DFT results

ZnGaSnSb3 (Imm2)
functional: r²SCAN
mean atomic volume: 31 Å³/atom

Ca$_{2}$MgO$_{3}$ (P$\bar{3}$m1, No. 164)
functional: PBE0
net magnetization: 0.0 Bohr magnetons per atom